With r2SCAN+rVV10, we obtain for anatase TiO2 with 2 Ga for Ti and 2 interstitial Li in 8 formula units (lowest arrangement found, stress-free, space group P-1) (remark: not checked against measurements) an O contribution to the valence band maximum of 0.97 and a Ti contribution to the conduction band minimum of 0.98.
Calculations on a (110) superlattice of rutile TiO2 and HfO2 (2 and 1 cation planes in turn, stress-free, space group P-1) with r2SCAN+rVV10 (remark: not checked against measurements; the rutile cell can't hold a distortion that may lower it) yield an O contribution to the valence band maximum of 0.99, a Ti contribution to the conduction band minimum of 0.92 and an O contribution to the conduction band minimum of 0.05.